r2SCAN run on La on AlN(000-1) finished: interface energy = 1.19 J/m²
r2SCAN+rVV10 with HSE06 band edges run on ML PdS₂ on a Bi(0001) electrode (remark: this method failed a lab check: a barrier's change between two contacts, against spectra) finished: electron barrier = 0.412 eV, hole barrier = 1.825 eV
r2SCAN+rVV10 with HSE06 band edges run on KNdTe₂(10-11) [R-3m]/Cu₂CdGeTe₄(110) [I-42m] (remark: 4f levels left out) finished: valence offset (film less substrate) = -0.16 eV, conduction offset (film less substrate) = 0.91 eV
r2SCAN run on MgRh contact to Ge(110) finished: interface energy = -0.22 J/m²